Formula, Symmetry, System, Theory, Ground-state Bader charge of Te [e], Change in Te Bader charge relative to the perfect crystal [e]
zinc-blende CdTe, F-43m, "I on Te's site next to a vacancy of Cd, charge -1, atom: Te with 3 Cd at 2.77 to 2.79 Å, 2.5 Å from the defect", DFT-r2SCAN, -0.52, 0.08